a mean-field microkinetic model on rev-vdW-DF2 (worse than guessing on published processes) gives the CpRh(η4-C4H6)/H2O thermal ALD process for Rh on Rh(100) (doses: 10 Pa for 2 s then 100 Pa for 10 s, with 5 s purges) (remark: this model missed its lab check; the precursor already loosens a ligand as it lands; the model has no sink for the precursor's carbon, so any that stays limits growth; saturation is unsure, as dense layers rebuild the surface; rests on which adsorbates are assumed to crowd each other; the precursor may go on decomposing, so the real window may end far lower; the film may be impure) a T_low of the atomic layer deposition window, scanned from 50 to 400 °C of 225 °C.